Computed values

## atomic oxygen adsorbed on rhodium (111) with PF3 preadsorbed at 3.0 per nm², surface cell area 1.01 nm²
rev-vdW-DF2 results
net atoms-in-molecules (AIM) charge of the adsorbate: -0.73 e
ΔΦ_ads: 0.06 eV
upper end of the adsorbate's harmonic vibrational spectrum: 493 cm⁻¹

## CH3CH2O adsorbed on Ir(111) precovered with 2.5 Me-amd per nm², 1.61 nm² cell, Me-amd: N,N'-dimethylacetamidinate
rev-vdW-DF2 results
net atoms-in-molecules (AIM) charge of the adsorbate: -0.48 e
ΔΦ_ads: 0.02 eV
upper end of the adsorbate's harmonic vibrational spectrum: 2976 cm⁻¹